Computed values

Formula & Symmetry & System & Functional & Remark & Result \\
\hline
Ti2Pd2In & P4/mbm & (100) surface, 11.0 Å film & LDA & - & electronic DOS in a window of about ±0.2 eV centered on the Fermi energy 1.250 states/eV per atom \\
CoPt2Pd & R-3m & (11-20) surface, 5.4 Å film & HSE06 & - & electronic DOS in a window of about ±0.2 eV centered on the Fermi energy 0.306 states/eV per atom; degree of spin polarisation around E$_F$ -37.57 %; highest spin moment of any atom 2.477 μB \\
V$_9$Mo$_2$ & C2/m, No. 12 & (110) facet, 11.9 Å film & HSE06 & - & work function Φ 4.15 eV \\
L12 NbRu$_3$ & Pm$\bar{3}$m, No. 221 & indium-on-niobium substitution, 1 in 8 & r2SCAN & doubtful & ΔE$_{sub}$ 2.05 eV \\
Ni$_2$B & Pnma, No. 62 & - & PBEsol & without LO-TO splitting & maximum zone-center phonon frequency (no LO-TO splitting) 591 1/cm \\
V$_{10}$Mo & C2/m, No. 12 & (001) facet, 11.2 Å film & r²SCAN+SOC & - & work function Φ 3.90 eV \\
HfZr$_2$PtAuNiAl$_3$ & Imm2, No. 44 & - & r²SCAN+rVV10 & - & mean atomic volume 17.1 A^3/atom \\
Y$_5$GeTe$_4$ & I4/m, No. 87 & (001) facet, 6.0 Å film & PBEsol & - & electronic DOS in a window of about ±0.2 eV centered on the Fermi energy 0.548 states/eV per atom \\